Simulation summary

DFT (r2SCAN) predicts that orthorhombic potassium manganese sulfide K<sub>2</sub>MnS<sub>2</sub> [Ibam, #72] has a ρ of 2.45 g/cm3, an E<sub>hull</sub> (compound itself excluded from the hull) of -41 meV/atom and a cohesive energy E<sub>c</sub> of 3.52 eV atom⁻¹. DFT (r2SCAN) gives monoclinic potassium ruthenium fluoride KRuF<sub>4</sub> [P2<sub>1</sub>/c, #14] a ρ of 4.15 g/cm3, an E<sub>hull</sub> (compound itself excluded from the hull) of 62 meV/atom and a cohesive energy E<sub>c</sub> of 4.08 eV atom⁻¹. G0W0@r2SCAN (with r2SCAN's spin-orbit coupling added) gives rhombohedral KIO3 [R3m] a minimum vertical band gap from one-shot GW with spin-orbit coupling of 4.44 eV and a calculated offset of the smallest direct gap above the band gap in G0W0 with SOC of 0.00 eV. Measurements on Li2BeF4 (R-3) find a formation enthalpy of -2274 kJ/mol (298 K). r2SCAN0 predicts that orthorhombic Li<sub>2</sub>BeF<sub>4</sub> (lithium tetrafluoroberyllate) [Pnma, #62] has a formation energy of -3.42 eV atom⁻¹. DFT (r2SCAN) gives TiMn6Ga2Ge4 [P6/mmm] a ρ of 7.34 g/cm3, a cohesive energy E<sub>c</sub> of 3.68 eV atom⁻¹ and a DOS(E<sub>F</sub>) of 0.373 per eV per atom. hybrid DFT (HSE06) gives double perovskite Ba2YBiO6 [Fm-3m] a calculated bandgap energy of 3.86 eV. DFT (r2SCAN) predicts that TlSrHfTaO6 [F-43m] has a volume per atom of 13.6 Å3/atom. DFT (PBE) gives orthorhombic Zr-Ti-W compound ZrTiW [Imma, #74] a ρ of 9.55 g/cm3, an E<sub>hull</sub> (compound itself excluded from the hull) of 59 meV/atom, a cohesive energy E<sub>c</sub> of 6.64 eV atom⁻¹ and a DOS(E<sub>F</sub>) of 1.41 per eV per atom. DFT (r2SCAN) predicts that monoclinic lithium nickel iron oxide Li<sub>2</sub>NiFeO<sub>4</sub> [P2<sub>1</sub>, #4] has a volume per atom of 10.7 Å3/atom. DFT (r2SCAN) predicts that tetragonal AgAlTe<sub>2</sub> (silver aluminium telluride) [I-42d, #122] has a r2SCAN electronic dielectric constant of 7.62. DFT (r2SCAN) gives KRh2P2 [I4/mmm] a ρ of 5.11 g/cm3, an E<sub>hull</sub> (compound itself excluded from the hull) of -99 meV/atom and a DOS(E<sub>F</sub>) of 0.27 per eV per atom. r2SCAN+U gives triclinic SrV<sub>2</sub>(P<sub>2</sub>O<sub>7</sub>)<sub>2</sub> [P-1, #2] a volume per atom of 12.3 Å3/atom.